DFT results

* non-crystalline In2O3, reaction In-O + NH3 → In-NH2 + H-O of one molecule with one In-O bond, one site picked for a low TS, d(In–O) = 2.1 Å, CN(attacked In) = 5 O, CN(leaving O) = 4 In, ∠In–O–In = 109°, 122°, 123° to the bond: r²SCAN+rVV10 (remark: this method missed its lab check on reaction energies; a learned potential made the glass; other bonds change too; the search is unsure in glasses with a metal; includes a lasting rearrangement of the glass) free energy of reaction (each gas at 1 bar, 25 °C) 1.18 eV, free energy of reaction (each gas at 1 bar, 400 °C) 1.84 eV, free energy of reaction (each gas at 1 bar, 900 °C) 2.68 eV
* Si30B8O72 model of borosilicate glass with four B for every 15 Si, reaction B-O + HCl → B-Cl + H-O of one molecule with one B-O bond, one bond chosen for product stability, 1.37 Å long, coordination 3 O at the attacked B and 2 B at the leaving O, angle at that O 130°: r²SCAN+rVV10 (remark: this method missed its lab check on reaction energies; the glass is a bond-switching model) free energy of reaction (each gas at 1 bar, 25 °C) 0.15 eV, free energy of reaction (each gas at 1 bar, 400 °C) 0.69 eV, free energy of reaction (each gas at 1 bar, 900 °C) 1.38 eV
* non-crystalline Si4O5N2, reaction Si-O + H2 → Si-H + H-O of one molecule with one Si-O bond, at one 1.65 Å bond selected for low transition-state and product energies, attacked Si coordinated by 2 O and 2 N, leaving O by 2 Si, Si–O–Si angle 91°: r²SCAN+rVV10 (remark: this method missed its lab check on reaction energies; a learned potential made the glass) free energy of reaction (each gas at 1 bar, 25 °C) 0.37 eV, free energy of reaction (each gas at 1 bar, 400 °C) 0.84 eV, free energy of reaction (each gas at 1 bar, 900 °C) 1.48 eV
* amorphous GeSe2, reaction Ge-Se + H2O → Ge-OH + H-Se of one molecule with one Ge-Se bond, at one 2.39 Å bond picked as typical, with the attacked Ge bonded to 4 Se, and the leaving Se to 2 Ge at an angle of 78° to the bond: r²SCAN+rVV10 (remark: this method missed its lab check on reaction energies; a learned potential made the glass) free energy of reaction (each gas at 1 bar, 25 °C) 0.80 eV, free energy of reaction (each gas at 1 bar, 400 °C) 1.39 eV, free energy of reaction (each gas at 1 bar, 900 °C) 2.11 eV
* non-crystalline HfO2, reaction Hf-O + H2S → Hf-SH + H-O of one molecule with one Hf-O bond, one scissile bond of 2.08 Å chosen for a low-energy transition state and product, 6 O around the attacked Hf, 3 Hf around the leaving O at 106° and 147° to the scissile bond: r²SCAN+rVV10 (remark: this method missed its lab check on reaction energies; a learned potential made the glass; other bonds change too; the search is unsure in glasses with a metal; the attacked bond doesn't fully break) free energy of reaction (each gas at 1 bar, 25 °C) 0.71 eV, free energy of reaction (each gas at 1 bar, 400 °C) 1.39 eV, free energy of reaction (each gas at 1 bar, 900 °C) 2.25 eV
* amorphous GeSe, reaction Ge-Ge + H2 → Ge-H + H-Ge of one molecule with one Ge-Ge bond, at one 2.72 Å bond picked as typical, with the attacked Ge bonded to 2 Se and 1 Ge, and the leaving Ge to 2 Se and 2 Ge at angles of 114°, 115° and 127° to the bond: r²SCAN+rVV10 (remark: this method missed its lab check on reaction energies; a learned potential made the glass) free energy of reaction (each gas at 1 bar, 25 °C) 0.94 eV, free energy of reaction (each gas at 1 bar, 400 °C) 1.44 eV, free energy of reaction (each gas at 1 bar, 900 °C) 2.10 eV
* amorphous SiOCN (hydrogen content 11 at.%, cell composition Si40O40N18C10H14), reaction Si-O + H2S → Si-SH + H-O of one molecule with one Si-O bond, for cleavage of one 1.63 Å bond selected for a low transition-state energy, where the attacked Si has 4 O neighbors and the departing O has 2 Si neighbors, with an Si–O–Si angle of 144°: r²SCAN+rVV10 (remark: this method missed its lab check on reaction energies; the glass is a bond-switching model) free energy of reaction (each gas at 1 bar, 25 °C) 0.67 eV, free energy of reaction (each gas at 1 bar, 400 °C) 1.29 eV, free energy of reaction (each gas at 1 bar, 900 °C) 2.06 eV
* non-crystalline CaMgSi2O6, reaction Ca-O + HF → Ca-F + H-O of one molecule with one Ca-O bond, at one 2.29 Å bond picked for a low transition state, with the attacked Ca bonded to 7 O, and the leaving O to 1 Si, 1 Mg and 1 Ca at angles of 93° and 143° to the bond: r²SCAN+rVV10 (remark: this method missed its lab check on reaction energies; a learned potential made the glass; other bonds change too; the search is unsure in glasses with a metal; the molecule falls apart with no barrier; includes a lasting rearrangement of the glass) free energy of reaction (each gas at 1 bar, 25 °C) -1.21 eV, free energy of reaction (each gas at 1 bar, 400 °C) -0.64 eV, free energy of reaction (each gas at 1 bar, 900 °C) 0.10 eV
* hydrogenated a-SiC containing 42 atom % H (Si40C44H60 supercell), reaction Si-H + HBr → Si-Br + H2 of one molecule with one Si-H bond, at one Si–H bond of length 1.49 Å chosen for a low saddle-point energy, with nearest neighbours 1 H and 3 C for the attacked atom and 1 Si for the leaving atom: r²SCAN+rVV10 (remark: this method missed its lab check on reaction energies; the glass is a bond-switching model) free energy of reaction (each gas at 1 bar, with the by-product removed to the gas, 25 °C) -0.67 eV, free energy of reaction (each gas at 1 bar, with the by-product removed to the gas, 400 °C) -0.58 eV, free energy of reaction (each gas at 1 bar, with the by-product removed to the gas, 900 °C) -0.49 eV
* amorphous Zr2Al2O7, reaction Zr-O + H2 → Zr-H + H-O of one molecule with one Zr-O bond, at one 2.17 Å bond picked as typical, with the attacked Zr bonded to 7 O, and the leaving O to 1 Al and 2 Zr at angles of 97° and 107° to the bond: r²SCAN+rVV10 (remark: this method missed its lab check on reaction energies; a learned potential made the glass; other bonds change too; the search is unsure in glasses with a metal; the attacked bond doesn't fully break) free energy of reaction (each gas at 1 bar, 25 °C) 2.34 eV, free energy of reaction (each gas at 1 bar, 400 °C) 2.83 eV, free energy of reaction (each gas at 1 bar, 900 °C) 3.49 eV
* non-crystalline Zn2SiO4, reaction Si-O + H2 → Si-H + H-O of one molecule with one Si-O bond, at one 1.62 Å bond of the attacked SiO4 unit, selected for low transition-state energy, the leaving O bound to 1 Si and 2 Zn at 120° and 141° from the bond: r²SCAN+rVV10 (remark: this method missed its lab check on reaction energies; a learned potential made the glass; other bonds change too; the search is unsure in glasses with a metal; reducing the cations instead may be far more favourable; the attacked bond doesn't fully break) free energy of reaction (each gas at 1 bar, 25 °C) 1.45 eV, free energy of reaction (each gas at 1 bar, 400 °C) 1.94 eV, free energy of reaction (each gas at 1 bar, 900 °C) 2.61 eV